DFT results

At the r²SCAN level, a (170)-oriented LaRuSn$_2$ surface [Cmcm, orthorhombic] shows a work function of 3.4 eV.